crystal  system  theory  remark  mean ICOHP for Br-Hf pairs where the added Br binds to 2 Hf [eV]  ICOBI bond index of the Br–Hf bonds, averaged over added Br with Hf coordination number 2
rearranged, initially bare monoclinic HfO2(001) surface in which 2.8 O atoms per nm² have each been replaced by 2 Br  1.05 nm² slab cell  r²SCAN+rVV10  a rebuilt layer, which a real surface needn't reach; from a provisional projection  -3.13  0.52